Calculated properties

At the r2SCAN meta-GGA level, an O atom (bonded to 2 In and 2 Zn; 3.62 Å from the defect) at an O vacancy (charge 0; the missing O was bonded to 3 In; nearest metals In at 1.7 Å, In at 2.1 Å, In at 2.4 Å, Ga at 2.9 Å and Ga at 3.5 Å) in amorphous InGaZnO4 cooled from the melt at 3 K/ps (remark: such values missed their lab check; a learned potential made the glass; the sign means little, as η is near 1) shows a ¹⁷O QCC (C_Q) of 2.68 MHz and a quadrupole asymmetry parameter η of 0.90.